Compound; Symmetry; Functional; Density of states within about 0.2 eV of the Fermi level [states/eV per atom]; Mean Fermi velocity [10⁵ m/s]
hexagonal ordered Ta₀.₅Nb₀.₅C; P6̄m2; r²SCAN+SOC; 0.777; 3.400